In2TlAl2Sb5 (Imm2) / r²SCAN / distance from antimony to the furthest atom in its first coordination sphere: 2.880 Å
tetragonal ZrTiMo2Si2 (P4mm) / r2SCAN-L / formation enthalpy: -0.5 eV atom⁻¹
orthorhombic Mo2RhAl (Pmmm) / GGA-PBEsol / compression modulus: 239 GPa
tetragonal yttrium palladium borocarbide (I4/mmm) / PBEsol+DMFT / largest long-lived d-shell local moment in the paramagnetic state: 0.016 Bohr magnetons / highest instantaneous on-site magnetic moment of the d electrons: 0.844 Bohr magnetons / m*/m_band: 1.019